DFT results

At the r2SCAN+rVV10 level, a 2-atom Co cluster on α-cristobalite SiO2(101) with 4.9 F per nm² (lowest form found, unreacted with the surface) (remark: this method missed its lab check; the flat form isn't level; the reference is hcp Co, though this method puts fcc lower) shows a formation energy per metal atom (reference: bulk metal) of 3.46 eV.
At the r2SCAN+rVV10 level, a 4-atom Ta cluster on CH₃-terminated Si(111), with one CH₃ per top-layer Si atom (lowest-energy structure found, unreacted with the surface) (remark: this method missed its lab check; rests on an intact structure that is metastable against reacting with the surface) shows a formation energy per metal atom (reference: bulk metal) of 4.09 eV, an energy released per atom on forming the adsorbed cluster from free gas-phase atoms (positive if exothermic) of 4.22 eV and an E_frag (2 + 2 atoms, fragments adsorbed) of 6.95 eV.
At the RPBE level, a cluster of 4 Ru atoms on the clean Ti termination of TiN(111) (lowest-energy structure found, unreacted with the surface) (remark: the same calculation in r2SCAN+rVV10 missed its lab check; a larger cell may hold a lower, longer shape; the slab's magnetism may be an artefact) shows a formation energy per metal atom (reference: bulk metal) of 0.03 eV, an energy released per atom on forming the adsorbed cluster from free gas-phase atoms (positive if exothermic) of 5.94 eV and an E_frag (2 + 2 atoms, fragments adsorbed) of 0.01 eV.
At the r2SCAN+rVV10 level, the Cu_n cluster (n = 4) on Si₀.₅Ge₀.₅(100)-(2×1) precovered with one H per dimerized surface atom (lowest-energy structure found, unreacted with the surface) (remark: this method missed its lab check; rests on an intact structure that is metastable against reacting with the surface; the flat form isn't level) shows a formation energy per metal atom (reference: bulk metal) of 1.40 eV, an energy released per atom on forming the adsorbed cluster from free gas-phase atoms (positive if exothermic) of 2.74 eV and an E_frag (2 + 2 atoms, fragments adsorbed) of 0.79 eV.
According to r2SCAN+rVV10, Cu_3 cluster on the clean α-MoO₃(010) surface (lowest-energy structure found, unreacted with the surface) (remark: this method missed its lab check; may include a change of the surface itself) has a formation energy per metal atom (reference: bulk metal) of 1.07 eV and an energy released per atom on forming the adsorbed cluster from free gas-phase atoms (positive if exothermic) of 3.06 eV.
At the rev-vdW-DF2 level, an adsorbed molybdenum cluster of 2 atoms on clean monoclinic HfO₂(-111) (lowest-energy structure found, unreacted with the surface) (remark: the same calculation in r2SCAN+rVV10 missed its lab check) shows a formation energy per metal atom (reference: bulk metal) of 3.21 eV and an energy released per atom on forming the adsorbed cluster from free gas-phase atoms (positive if exothermic) of 3.55 eV.
According to rev-vdW-DF2, a 4-atom Ag cluster on a free monolayer of MoS2, with one top S in 16 missing (lowest form found, unreacted with the surface) (remark: the same calculation in r2SCAN+rVV10 missed its lab check) has a formation energy per metal atom (reference: bulk metal) of 0.91 eV and an energy released per atom on forming the adsorbed cluster from free gas-phase atoms (positive if exothermic) of 1.85 eV.
According to PBEsol, Ta_3/ML-WSe₂ (ML = monolayer) (lowest-energy structure found, unreacted with the surface) (remark: the same calculation in r2SCAN+rVV10 missed its lab check) has a formation energy per metal atom (reference: bulk metal) of 3.89 eV and an energy released per atom on forming the adsorbed cluster from free gas-phase atoms (positive if exothermic) of 5.04 eV.